Simulation summary

compound & symmetry & theory & volume [Å³/atom] \\
\hline
Ca$_{2}$GaGe$_{3}$Zn$_{4}$ & P$\bar{4}$m2 & r2SCAN & 18.9 \\
HfPd$_{5}$Si & P4/mmm & r2SCAN & 15.5 \\
BiO$_{6}$Ra$_{2}$Y & Fm$\bar{3}$m & r2SCAN & 16.4 \\
BeIn2Se4 & I-4 & r2SCAN+rVV10 & 25.1 \\
ordered Cs$_{0.5}$Rb$_{0.5}$AgI$_{2}$ & I222 & r2SCAN+rVV10 & 41.7 \\
ordered CoSn$_{0.5}$Ge$_{0.5}$ & P2$_{1}$/c & r2SCAN & 14.6 \\
TlPuSn2Br8 & P2/m & r2SCAN+rVV10 & 35.9 \\
CrMgRh$_{14}$ & P4/mmm & r2SCAN & 13.8 \\
Ba$_{2}$Bi$_{2}$Ge & P2$_{1}$/c & r2SCAN+rVV10 & 37.8 \\
Ti5Nb & Amm2 & r2SCAN & 17.6 \\
Ga$_{6}$SnTe$_{10}$ & C2 & r2SCAN+rVV10 & 31.7 \\
Fe$_{2}$IrSi & Immm & r2SCAN & 12.3 \\
Y12Ru3In2 & I4/mmm & r2SCAN & 27.5 \\
AgGa$_{2}$PdSr & P4/nmm & r2SCAN & 21.0 \\
Ga$_{12}$Mg$_{3}$Sn & P4/mmm & r2SCAN & 18.5 \\
Ni5ZnB2 & Immm & r2SCAN & 9.9 \\